Calculated properties

PET-OMat-S (machine-learned potential) run on AuBi2Cs3K2 (R-3m), +3.6% shear, axes [0001] and [11-20] finished: ΔE vs. the undeformed cell = 0.659 meV atom⁻¹, shear stress = 0.150 GPa
rev-vdW-DF2 run on F (Fmmm) finished: volume per atom = 14.3 Å³/atom
PBEsol run on IrRuNiSi3 (Pm) finished: volume per atom = 12.6 Å³/atom
HSE06 run on Al6As3GaSb4 (R3m), biaxial ε∥ = +3%, (0001) plane finished: volume per atom = 27.7 Å³/atom
PBEsol run on CoNiRe6 (P-6m2) finished: formation energy from the elements = 0.05 eV atom⁻¹
HSE06 run on CrNa2ScSe4 (P2/m), two-up, one-down spin sequence finished: maximum atom-resolved spin moment = 3.118 Bohr magnetons, ΔE relative to the FM-initialised state = 13.95 meV per Cr atom
rev-vdW-DF2 run on W3MoSe6Te2 (Pmm2) finished: formation energy from the elements = -0.44 eV atom⁻¹
PET-MAD-S 1.6 (machine-learned potential) run on MoTiSe4 (Cmmm) finished: formation energy from the elements = -0.72 eV atom⁻¹
r2SCAN+rVV10 run on NbPt2Se4Te2 (Cm), uniaxial [010] strain of +1% finished: longest Se bond length in the first coordination shell = 2.673 Å, average lateral strain = -0.428 %
PET-OMAD-S (machine-learned potential) run on Ag2P4Sr3Zn2 (P-3m1) finished: formation energy from the elements = -0.73 eV atom⁻¹
vdW-DF2 run on tetragonal KNbO3 (remark: doubtful) finished: direction-averaged hole mass mh (harmonic mean) = 1.647 m_0
rev-vdW-DF2 run on Br2Ca (R-3m) finished: direction-averaged hole mass mh (harmonic mean) = 0.921 m_0
r²SCAN run on AgBiCa (P-6m2), in the unit cell of CaAgSb finished: computed energy band gap = 0.00 eV
r²SCAN run on Ca2MgO7Si2 (P-42_1m) finished: median optical transition energy = 11.96 eV
rev-vdW-DF2 run on PbBiTe3 (P-31m) finished: volume per atom = 36.4 Å³/atom
MACE-MPA-0 (machine-learned potential) run on Cu4O9P2 (Pnma) finished: lowest optical phonon frequency at Γ (imaginary shown as negative) = -42.83 1/cm
mBJ run on Fr2PdF6 (Fm-3m) finished: computed Eg^dir = 4.081 eV
EAM (force field) run on MoPt4 (R-3m) finished: volume per atom = 15.2 Å³/atom
HSE06 run on CdAs2 (I4122), +1.6% biaxial strain in the (100) plane, other dimensions held finished: computed energy band gap = 0.80 eV; vs experiment: unstrained CdAs2 (I4122): band gap = 1.0 eV (approximate value, crystalline)
HISS run on CoPt7 (Fm-3m), biaxial ε∥ = -2%, (001) plane (remark: doubtful) finished: volume per atom = 14.6 Å³/atom
SevenNet-l3i5 (machine-learned potential) run on In2Lu (P6/mmm) finished: bulk elastic modulus = 59 GPa
WC run on LaO6RbV2 (Fm-3m) finished: N(E) within ~0.2 eV of EF = 0.335 states/eV per atom
LDA run on Cs2H6LiMn (P-3m1) finished: elastic constant C44 = 7.52 GPa, maximum atom-resolved spin moment = 1.655 Bohr magnetons, Voigt-Reuss-Hill Poisson ratio ν_VRH = 0.267, vL (polycrystal) = 3.137 km/s, polycrystalline shear wave velocity = 1.768 km/s, Debye temperature derived from elastic moduli = 238.4 K
HSE06 run on zinc-blende BeSe finished: volume per atom = 17.0 Å³/atom